At the r2SCAN level, Ag8Cd15Al8ReO32 in P1 shows a B$_0$ of 99 GPa.